Calculated properties

With r2SCAN molecular dynamics, we obtain for a recoiling Te atom in Sb2Te3 (tetradymite structure, bonded to 3 Sb, 140-atom cell at 0 K, at r2SCAN+rVV10's lattice, kicked along [0.68 -1 0.32 0.05], 28° from pointing at a bonded neighbour, on a line that passes 1.2 Å from the Te atom 4.1 Å ahead) (remark: not checked against measurements; from the kinematics of one head-on collision with a free atom) a threshold H ion energy for any lasting displacement damage of 579 eV, a threshold He ion energy for any lasting displacement damage of 153 eV, a threshold B ion energy for any lasting displacement damage of 62.5 eV, a threshold F ion energy for any lasting displacement damage of 39.9 eV, a threshold Ar ion energy for any lasting displacement damage of 24.8 eV and a threshold As ion energy for any lasting displacement damage of 19.3 eV.

With r2SCAN molecular dynamics, we obtain for a recoiling O atom in InGaZnO4 (layered, Ga/Zn-ordered structure, axes b < a < c, bonded to 3 In and 1 Zn, 182-atom cell at 0 K, kicked along [0.54 -0.85 1], 38° from pointing at a bonded neighbour, on a line that passes 0.7 Å from the O atom 4.7 Å ahead) (remark: this method missed its lab check in oxides; may be off, as a trajectory didn't conserve energy well; from the kinematics of one head-on collision with a free atom) a threshold H ion energy for any lasting displacement damage of 80.7 eV, a threshold He ion energy for any lasting displacement damage of 28.1 eV, a threshold B ion energy for any lasting displacement damage of 18.7 eV, a threshold F ion energy for any lasting displacement damage of 18.1 eV, a threshold Ar ion energy for any lasting displacement damage of 22.0 eV and a threshold As ion energy for any lasting displacement damage of 31.0 eV.

With r2SCAN molecular dynamics, we obtain for the Mg primary knock-on atom (PKA) in MgO (Fm-3m) (184-atom simulation box at 0 K, 6 bonded O neighbours, impulse along [-1 -0.88 -0.23] at 42° to the direction towards one of them, Mg atom 2.9 Å forward along the recoil axis and 0.6 Å off it) (remark: this method missed its lab check in oxides; may depend on the cell's size, as an interstitial ended nearer an image of its vacancy; from the kinematics of one head-on collision with a free atom) a threshold H ion energy for any lasting displacement damage of 463 eV, a threshold He ion energy for any lasting displacement damage of 146 eV, a threshold B ion energy for any lasting displacement damage of 83.1 eV, a threshold F ion energy for any lasting displacement damage of 71.9 eV, a threshold Ar ion energy for any lasting displacement damage of 75.3 eV and a threshold As ion energy for any lasting displacement damage of 95.7 eV.

With r2SCAN molecular dynamics, we obtain for the F primary knock-on atom (PKA) in AlF3 (α-AlF3 structure, PKA bonded to 2 Al, 176-atom cell, T = 0 K, PKA direction [-0.81 -0.19 1 0.1], 79° off the closest bond direction, path passing 0.8 Å from the F atom 3.3 Å downstream) (remark: not checked against measurements; may depend on the cell's size, as an interstitial ended nearer an image of its vacancy; from the kinematics of one head-on collision with a free atom) a threshold H ion energy for any lasting displacement damage of 179 eV, a threshold He ion energy for any lasting displacement damage of 59.5 eV, a threshold B ion energy for any lasting displacement damage of 37.0 eV, a threshold F ion energy for any lasting displacement damage of 34.2 eV, a threshold Ar ion energy for any lasting displacement damage of 39.1 eV and a threshold As ion energy for any lasting displacement damage of 53.0 eV.